Calculated properties

Calculations on P_Te (site 3 of 4) in trigonal GeSb4Te7 (1 in 21) with DFT-LDA yield a substitutional energy of 0.9 eV.
With DFT-LDA, we obtain for Zn_Al^{×} in ZnAl [R-3m] (50-atom cell) (remark: doubtful: the k-mesh, or the interpolation on it, may be too coarse) a density of electronic states g(E) within roughly 0.4 eV on either side of the Fermi level of 0.307 states/eV per atom.